DFT results

Sn2CuPd9 [P4/mmm] | DFT (r2SCAN) | absorption of a small sphere in water (400 to 700 nm): 16 μm²/μm³ | absorption of a small sphere in water (700 to 1350 nm): 3.8 μm²/μm³
V2Zn3 [I4/mmm] | DFT (r2SCAN) | absorption of a small sphere in water (400 to 700 nm): 8.7 μm²/μm³ | absorption of a small sphere in water (700 to 1350 nm): 4.4 μm²/μm³
Ca3Au3Zn8 [Immm] | DFT (r2SCAN) | absorption of a small sphere in water (400 to 700 nm): 18 μm²/μm³ | absorption of a small sphere in water (700 to 1350 nm): 3.6 μm²/μm³
Sc6C2NS2 [C2/m] | DFT (r2SCAN) | absorption of a small sphere in water (400 to 700 nm): 14 μm²/μm³ | absorption of a small sphere in water (700 to 1350 nm): 10 μm²/μm³